DFT results

formula	case	method	shortest Tl-Au distance from the solute [angstrom]	Bader charge on the Tl solute atom [e]	site volume of the Tl solute from Voronoi tessellation [Å3]
Tl at the Σ9 symmetric tilt grain boundary with [1-10] tilt axis and (221) habit plane in fcc Au	optimal segregation site, A = 0.77 nm² per solute atom	r²SCAN	2.75	0.56	20.6